Simulation summary

crystal; case; functional; entropy relative to the separated reactants at 298 K and 1 bar [J/(mol K)]; total Hirshfeld charge of the reactant 1 fragment [e]; net spin population (α − β) on the first reactant moiety
reactant complex of the gas-phase oxidative addition IrCp + HI → IrHCpI; on the triplet surface; ωB97X-D3(BJ); -141.0; -0.20; 1.88